Computed values

VW gate electrode on SiO<sub>2</sub> / r²SCAN with HSE06 band edges (remark: a learned potential made the glass; doubtful) / E<sub>F</sub> − E<sub>v</sub> at the interface 5.17 eV